crystal, symmetry, system, theory, average distance from Sb to its 7 nearest neighbors [angstrom], average distance from As to its 7 nearest neighbors [angstrom]
Mg₃SbAs, P2/m, 1 + 1 superlattice, DFT (PBEsol), 2.900, 2.817